{"formula": "SiH2Cl2(ad) → SiHCl2(ad) + H(ad) on Ni/Si-terminated NiSi(111) precovered with CO at 8.6 × 10¹⁴ cm⁻²", "case": "1.16 nm² cell", "xc": "r²SCAN+rVV10//rev-vdW-DF2", "remark": "the same calculation in rev-vdW-DF2 missed its lab check on clean surfaces' barriers; the layer rearranges into a higher form than its reference, and a lower one may exist; the surface itself rearranges; the barrier may be too high, as the path starts above the reactants' lowest state", "E_a of the reverse step, with the products adsorbed apart as the reference [eV]": 1.52}
{"formula": "reaction Al(CH3)3* → Al(CH3)2* + CH3* on Al-terminated γ-TiAl(110) precovered with 3.7 CH3CH(CH3)O per nm²", "case": "1.37 nm² cell", "xc": "harmonic transition-state theory on optB88-vdW//rev-vdW-DF2", "remark": "the same calculation in rev-vdW-DF2 missed its lab check on clean surfaces' barriers; the layer rearranges into a higher form than its reference, and a lower one may exist; the search may have missed a lower arrangement of the layer; the barrier may be far too high, as the top wasn't joined to the reactant; no saddle, as the path falls straight to the products", "log10 of the reverse rate constant in s⁻¹ at 300 °C, per site at unit coverages": -0.9, "log10 of the reactive sticking coefficient at 300 °C, neglecting site blocking by the layer": -7.6}